{"formula": "In₃N₂Sb", "sg": "P31m", "case": "+2% uniaxial strain along [0001]", "xc": "vdW-DF-C09", "calculated E_gap [eV]": 0.0}
{"formula": "Co₃PtCu₄", "sg": "P2/m", "case": "+0.8% biaxial strain in the (001) plane", "xc": "EAM (force field)", "average volume per atom [Å3/atom]": 12}
{"formula": "AuCu₃", "sg": "Pmm2", "xc": "r2SCAN meta-GGA", "remark": "doubtful: two programs disagree under PBEsol", "refractive index n (λ = 589 nm)": 1.567, "refractive index n (λ = 193 nm)": 1.141}
{"formula": "Y₃Fe₂Co₆Ni", "sg": "R-3m", "xc": "GGA-PBEsol", "net spin moment [μB per atom]": 0.9}
{"formula": "C4H9NO4Se", "sg": "Pc", "case": "at 3 GPa", "xc": "HSE06+D3(BJ)", "average volume per atom [Å3/atom]": 9}
{"formula": "Cs₃SO₄H", "sg": "P-43m", "xc": "HSE06 hybrid DFT", "electron effective mass [m₀]": 0.54}
{"formula": "C₃H₅N₃O₈", "sg": "Cmc2₁", "case": "-1.5% biaxial strain in the (001) plane, other dimensions held", "xc": "r²SCAN+rVV10", "remark": "doubtful", "hole conductivity effective mass (directional harmonic mean) [m₀]": 5.071}
{"formula": "Ge₂Ga₂S₅", "sg": "P-3m1", "case": "-3.6% biaxial strain in the (0001) plane, other dimensions held", "xc": "DFT-LDA", "density of states within about 0.2 eV of the Fermi energy [states/eV per atom]": 0.182, "energy difference ΔE with respect to the unstrained lattice [meV atom⁻¹]": 29.77, "direction-averaged in-plane stress σ_ip (positive for tension) [GPa]": -7.355}